1. neutral OV center in 3C-SiC: VASP (PBE, k-mesh) zero-phonon line 1.070 eV, radiative lifetime 66.8 ns, Stark dipole along z -1.16 D